With rev-vdW-DF2, we obtain for SiHOC(CH3)(CHC(CH3)(O)) adsorbed on Ni/Si-terminated NiSi(010) (axes b < a < c) a nearest-neighbour C_ads–Si_surf distance of 1.99 angstrom, a nearest-neighbour O_ads–Si_surf distance of 1.68 angstrom, a nearest-neighbour Si_ads–Ni_surf distance of 2.25 angstrom, a shortest Si_ads–Si_surf distance of 2.40 angstrom, a r<sub>max</sub>(C–C), adsorbate-internal bonds of 1.54 angstrom and a longest C-O bond length in the adsorbate of 1.46 angstrom.
With rev-vdW-DF2, we obtain for CH3 adsorbed on Si-terminated NiSi2(111) a nearest-neighbour C_ads–Si_surf distance of 1.89 angstrom and a r(C–H) within the adsorbate of 1.10 angstrom.
With rev-vdW-DF2, we obtain for CHCHCCH on Si-terminated hexagonal MoSi<sub>2</sub>(10-11) a nearest-neighbour C_ads–Si_surf distance of 1.86 angstrom, a nearest-neighbour C_ads–Mo_surf distance of 2.39 angstrom, a r(C–H) within the adsorbate of 1.10 angstrom and a r<sub>max</sub>(C–C), adsorbate-internal bonds of 1.50 angstrom.
With rev-vdW-DF2, we obtain for adsorbed CCHC on Si–Ti-terminated C54-TiSi<sub>2</sub>(131) (lattice constants ordered a < b < c) a nearest-neighbour C_ads–Si_surf distance of 1.88 angstrom, a nearest-neighbour C_ads–Ti_surf distance of 2.11 angstrom, a r<sub>max</sub>(C–C), adsorbate-internal bonds of 1.44 angstrom and a r(C–H) within the adsorbate of 1.10 angstrom.
Calculations on CH3CCHC(CH3)O adsorbed on Co/Si-terminated CoSi(100) with rev-vdW-DF2 yield a nearest-neighbour C_ads–Si_surf distance of 1.88 angstrom, a nearest-neighbour C_ads–Co_surf distance of 2.08 angstrom, a nearest-neighbour O_ads–Si_surf distance of 1.71 angstrom, a r<sub>max</sub>(C–C), adsorbate-internal bonds of 1.54 angstrom and a r(C–O) within the adsorbate of 1.43 angstrom.
With rev-vdW-DF2, we obtain for COH* on Si-terminated PtSi(011) (setting with b < a < c) (remark: the surface itself rearranges) a nearest-neighbour C_ads–Si_surf distance of 1.89 angstrom, a r(C–O) within the adsorbate of 1.33 angstrom and a r(O–H) within the adsorbate of 0.98 angstrom.
Calculations on C<sub>2</sub>H<sub>4</sub> on Si-terminated tetragonal WSi<sub>2</sub>(112) with rev-vdW-DF2 yield a nearest-neighbour C_ads–Si_surf distance of 1.91 angstrom, a r(C–H) within the adsorbate of 1.10 angstrom and a C-C bond length of the adsorbed species of 1.54 angstrom.
Calculations on clean Si-Co-Si trilayer-terminated CoSi<sub>2</sub>(111) with adsorbed C<sub>2</sub>H<sub>2</sub> (coverage 0.91 per nm², intact) with vdW-DF2 yield a shortest interfacial C-Si bond, adsorbate C to substrate Si of 1.89 angstrom.
Calculations on CHCHC on the Si-terminated (110) surface of Mo<sub>3</sub>Si with rev-vdW-DF2 yield a nearest-neighbour C_ads–Si_surf distance of 1.86 angstrom, a nearest-neighbour C_ads–Mo_surf distance of 2.08 angstrom, a r<sub>max</sub>(C–C), adsorbate-internal bonds of 1.42 angstrom and a longest C-H bond length in the adsorbate of 1.10 angstrom.
Calculations on CH<sub>3</sub>NCH on the Sc/Si-terminated ScSi(010) surface (c < a < b setting) with rev-vdW-DF2 yield a nearest-neighbour C_ads–Si_surf distance of 1.85 angstrom, a nearest-neighbour C_ads–Sc_surf distance of 2.58 angstrom, a nearest-neighbour N_ads–Sc_surf distance of 2.23 angstrom, a longest C-H bond length in the adsorbate of 1.12 angstrom and a longest C-N bond length in the adsorbate of 1.46 angstrom.